MgAu$_{5}$Cu$_{4}$ in P4/mmm, No. 123, neutral point defect Cu$_\text{Mg}$, 40-atom supercell, elemental reference states by r²SCAN -> formation energy 1.2 eV
Cd5HgSSe5 in R3, neutral Se vacancy (site 3 of 3), 24-atom cell, from the pure elements by r²SCAN+D4 (remark: doubtful: it includes the strain energy of another functional's geometry) -> formation energy 2.6 eV